[r²SCAN] orthorhombic Ti₅Pd₆Cu (No. 71): Ti–Pd nearest-neighbor distance = 2.68 angstrom, Pd–Cu nearest-neighbor distance = 2.69 angstrom, first-neighbor distance r(Ti–Ti) = 2.78 angstrom
[r²SCAN] Y3Ni2PtIn3 (P-62m): DOS at EF with SOC = 0.86 per eV per atom
[r²SCAN] RhAsS (Pmn21): n-type DOS effective mass = 0.89 m_e, 300 K effective density of conduction-band states NC = 2.1e+19 cm^-3, ΔE to next CB = 0.00 eV, hole mass = 0.56 m_e, effective hole mass for density of states calculations = 0.78 m_e, VB effective density of states at room temperature = 1.7e+19 cm^-3
[r2SCAN shifted to the HSE06 gap] monoclinic TlPHS₃ (No. 12): RI at 589 nm (along b) = 2.39, principal refractive index at 589 nm (17° from a) = 2.46, n at 589 nm along the indicatrix axis 33° from the crystallographic c axis = 2.63
[r²SCAN] tetragonal LaPt₂CuGa (No. 119): ε″ (interband, 3 eV) = 13, ε″ (interband, 5 eV) = 6.0
[r²SCAN] cubic HfZrCoIr (No. 216): Hf 5d partial density of states at the Fermi level per eV per Hf atom = 0.53, Zr 4d partial density of states at the Fermi level per eV per Zr atom = 0.63, Co 3d partial density of states at the Fermi level per eV per Co atom = 0.16, Ir 5d partial density of states at the Fermi level per eV per Ir atom = 0.23
[r2SCAN+U+rVV10] Rb2MnI5 (I4mm): average volume per atom = 43.6 Å^3/atom
[r2SCAN+rVV10] Rb2NaCeAt6 (Fm-3m): astatine 6p occupation number per atom = 5.5, centroid of the occupied At 6p PDOS (E_VBM = 0) = -2.18 eV
[r²SCAN] orthorhombic La₄Au₂O (No. 64): DOS at the Fermi level = 0.86 per eV per atom
[r²SCAN] tetragonal Ca₂Pd₃CuGe₄ (No. 115): Ca 3d partial density of states at the Fermi level per eV per Ca atom = 0.37, Pd 4d partial density of states at the Fermi level per eV per Pd atom = 0.27, Cu 3d partial density of states at the Fermi level per eV per Cu atom = 0.16, Ge 4s partial density of states at the Fermi level per eV per Ge atom = 0.060, Ge 4p partial density of states at the Fermi level per eV per Ge atom = 0.53
[r²SCAN] Ti2RuPt (Cmcm): ωp = 3.65 eV, √⟨v_F²⟩ = 3.30 ×10⁵ m/s, interconnect figure of merit ρλ = 13.1 ×10⁻¹⁶ Ω m², minimum plasma frequency = 2.99 eV, largest principal plasma frequency = 3.97 eV, product of bulk resistivity and mean free path (ρ0λ) along the optimal axis = 10.8 ×10⁻¹⁶ Ω m²
[r2SCAN+rVV10] monoclinic C₁₆H₁₄N₂OS₂ (No. 5): average QTAIM charge of C = 0.14 e, average QTAIM charge of H = 0.07 e, average QTAIM charge of O = -1.18 e, average QTAIM charge of N = -1.26 e, average QTAIM charge of S = 0.19 e
[r2SCAN+rVV10 shifted to the HSE06 gap] tetragonal YCuTe₂ (No. 113): static refractive index n(0) = 3.11, high-frequency dielectric constant = 9.67, n(589 nm) = 3.96, birefringence Δn at long wavelengths = 0.135, birefringence value (Δn) at λ = 589 nm = 0.367, direct optical absorption onset E_onset at 1 μm⁻¹ = 1.70 eV
[r2SCAN+rVV10] CaLa2YBi4 (P2/m): optical reflectivity R at 450 nm = 35 %, optical reflectivity R at 550 nm = 30 %, optical reflectivity R at 633 nm = 33 %, optical reflectivity R at 650 nm = 33 %
[r²SCAN] triclinic MgTiSiO₅ (No. 1): elastic constant C24 = 26.2 GPa, elastic constant C25 = 13.7 GPa, elastic constant C26 = -48.8 GPa, elastic constant C34 = 12.4 GPa, elastic constant C35 = 23.5 GPa, elastic constant C36 = -22.6 GPa
[r²SCAN] hexagonal LaAuAs (No. 194): ωp = 1.07 eV, √⟨v_F²⟩ = 3.65 ×10⁵ m/s, interconnect figure of merit ρλ = 167 ×10⁻¹⁶ Ω m², minimum plasma frequency = 0.72 eV, largest principal plasma frequency = 1.21 eV, product of bulk resistivity and mean free path (ρ0λ) along the optimal axis = 138 ×10⁻¹⁶ Ω m²
[HSE] KNO2 (P21/c): calculated smallest direct band-gap energy Eg,dir = 4.56 eV, calculated SOC-corrected band gap = 4.49 eV
[r²SCAN] Ti2TaZn3 (P4/mmm): bulk modulus = 133 GPa
[r2SCAN+rVV10] trigonal PdS₂O₆F₂ (palladium(II) fluorosulfate) (No. 147): magnitude of CQ(O) = 8.38 MHz, highest NQR transition frequency for O = 2.49 MHz, electric field gradient Vzz at F = 24.5 ×10²¹ V/m², ηQ(F) = 0.00
[r²SCAN] tetragonal La₅AuZn₄ (No. 123): ωp = 3.93 eV, √⟨v_F²⟩ = 4.19 ×10⁵ m/s, interconnect figure of merit ρλ = 16.2 ×10⁻¹⁶ Ω m², minimum plasma frequency = 3.30 eV, largest principal plasma frequency = 4.21 eV, product of bulk resistivity and mean free path (ρ0λ) along the optimal axis = 14.4 ×10⁻¹⁶ Ω m²
[r²SCAN] Y6Ru5Cu (Immm): calculated electronic band gap = 0.00 eV
[r²SCAN] tetragonal Rb₂NaMg₂H₇ (No. 139): average atomic basin volume of rubidium from Bader analysis = 27.4 Å³, average atomic basin volume of sodium from Bader analysis = 10.2 Å³, average atomic basin volume of magnesium from Bader analysis = 6.0 Å³, average atomic basin volume of hydrogen from Bader analysis = 14.2 Å³
[r²SCAN] orthorhombic BaCa₂Pd (No. 63): Ca–Pd nearest-neighbor distance = 3.04 angstrom, Ba–Pd nearest-neighbor distance = 3.23 angstrom
[r²SCAN] triclinic PbBiF₅ (No. 1): average QTAIM charge of Pb = 1.63 e, average QTAIM charge of Bi = 2.26 e, average QTAIM charge of F = -0.78 e